{"compound": "GaAlCo4Nb2", "space_group": "I-4m2", "method": "OFR2", "remark": "doubtful: it includes the strain energy of another functional's geometry", "energy relative to the P4/mmm order with 100% unlike pairs [meV/atom]": 164.0}
{"compound": "Zn2Rh4TiGe", "space_group": "I4mm", "method": "HISS", "remark": "doubtful: it includes the strain energy of another functional's geometry", "energy relative to the P4/mmm order with 100% unlike pairs [meV/atom]": -17.54}
{"compound": "Ga2Ru4MnMg", "space_group": "P4/mmm", "system": "P4/mmm site ordering, fraction of unlike pairs = 67%", "method": "DFT (r2SCAN)", "remark": "doubtful: it includes the strain energy of another functional's geometry", "energy relative to the P4/mmm order with 100% unlike pairs [meV/atom]": 12.73}